DFT results

formula & space group & case & functional & remark & highest phonon wavenumber at q = 0 (without LO–TO splitting) [1/cm] \\
\hline
GaAl2 & P-3m1, No. 164 & under biaxial strain of +2.4% in the (0001) plane & PBEsol & doubtful: the k-mesh, or the interpolation on it, may be too coarse; without LO-TO splitting & 280 \\